According to r2SCAN+rVV10, the (331) surface of MgAu7 (Fm-3m) has a surface energy of 1.3 J/m².
At the DFT-r2SCAN level, the SnGe₇Si₁₆S₄₈ (311) surface (C2) shows a surface energy of 0.2 J/m².
According to DFT-r2SCAN, the AlFe₄Zr (111) surface (F-43m) has a surface energy of 2.1 J/m².
According to DFT-r2SCAN, the AlGa₇Mg₁₆P₈N₃₂ (22-1) surface (Cm) has a surface energy of 2.3 J/m².
At the DFT-r2SCAN level, the Zn₂OSe (102) surface (I-42d) shows a surface energy of 0.5 J/m².
According to DFT-r2SCAN, the zirconium tin carbide MAX phase (20-21) surface (P6₃/mmc) has a surface energy of 1.7 J/m².
According to DFT-r2SCAN, the (170) surface of YGe2 (Cmmm) has a surface energy of 0.7 J/m².
According to DFT-r2SCAN, the Co₂NdB₂ (001) surface (I4/mmm) (without spin polarization) has a surface energy of 1.8 J/m².